First-principles data

| compound | symmetry | system | theory | remark | E_vac − E_VBM [eV] |
|---|---|---|---|---|---|
| CaO2 | Immm | (001) surface, 13.7 Å film | HSE | - | 4.84 |
| LiBaInCl6 | No. 149 | (11-20) facet, 13.1 Å film | GGA-PBEsol | - | 7.20 |
| Cs5HBr4 | No. 139 | (100) facet, 10.1 Å film | HISS+SOC | - | 4.70 |
| CsK2Br3 | No. 71 | (010) facet, 10.3 Å film | PBEsol+D3(BJ) | - | 5.80 |
| Rb2ReI6 | Fm-3m | (111) surface, 19.4 Å film | HSE | not the ground state | 6.10 |
| Ba3MgGe2 | Ibam | (010) surface, 7.7 Å film | HISS | - | 1.94 |
| ScBiTe3 | - | sheet | HISS | doubtful | 6.81 |
| Li2SrAsH | No. 63 | (100) facet, 8.4 Å film | HSE | - | 4.08 |
| TaMoReSe6 | - | Br_Se (next to 1 Mo and 2 Re) in a sheet, 1 in 18 | r²SCAN | doubtful | 4.54 |
| Bi3SbS6 | No. 36 | (100) facet, 10.9 Å film | N12 | doubtful: the cells may differ in a second way, such as a distortion that only some of them made, so their differences needn't come from the stated change | 5.03 |
| K2MoO2S2 | No. 15 | (001) facet, 8.2 Å film | HSE | - | 6.55 |
| Si | - | (311) facet, 6.6 Å film, hydrogen-capped | r²SCAN | - | 5.39 |